DFT results

[r2SCAN+rVV10] CdSnAs2 in Pmn21: computed band gap = 0.00 eV; vs experiment: CdSnAs2 (chalcopyrite, I-42d): band gap = 0.26 eV (0 K)